DFT results

According to MS2, rock salt KBr (space group Fm-3m, #225) has a TO(Γ) frequency of 113 1/cm. When KBr (Fm-3m) is measured, the zone-centre TO phonon is 117 cm⁻¹ (200 K).
At the vdW-DF2 level, γ-CuBr (space group F-43m, #216) shows a TO(Γ) frequency of 92.0 1/cm. In the lab, CuBr (F-43m) shows a zone-centre TO phonon of 125 cm⁻¹ (zincblende).